Calculations on the neutral germanium vacancy (site 4 of 5) in Ge$_5$Si (space group #4) (24-atom simulation cell, Si-rich chemical potentials) with MACE-MPA-0 (machine-learned potential) yield a formation energy of 2.03 eV.

With DFT (LDA), we obtain for a neutral rubidium self-interstitial in CsRbTe$_3$ (space group #9) (vs. pure elements, 30 atoms/cell) (remark: doubtful: it includes the strain energy of another functional's geometry) a formation energy of -0.40 eV.

Calculations on a neutral Pd-on-Si antisite (next to 3 Hf and 6 Pd) in HfPdSi (space group P31m) (27-atom cell, from the pure elements) with DFT-PBEsol yield a formation energy of 1.15 eV.

With SevenNet-l3i5 (machine-learned potential), we obtain for a neutral oxygen interstitial in SrCa$_2$Pt (space group #62) (vs. pure elements, 32 atoms/cell) a formation energy of -5.23 eV.

With BLYP, we obtain for a neutral nitrogen self-interstitial in Sc$_2$TiZnN (space group #123) (vs. pure elements, 30 atoms/cell) (remark: doubtful: it includes the strain energy of another functional's geometry) a formation energy of -2.73 eV.

With MS0, we obtain for a neutral Mg vacancy (site 2 of 2) in Mg3HgS4 (space group Cmmm) (32-atom cell, from the pure elements) (remark: doubtful: it includes the strain energy of another functional's geometry) a formation energy of 4.41 eV.

With DFT-r2SCAN, we obtain for a neutral boron interstitial in Pt$_2$Cu$_3$Al$_4$ (space group #10) (vs. pure elements, 36 atoms/cell) a formation energy of 0.91 eV.

With rVV10, we obtain for the neutral sulfur vacancy (site 1 of 4) in Ti$_2$TaMoS$_8$ (space group #44) (vs. pure elements, 24 atoms/cell) a formation energy of 3.15 eV.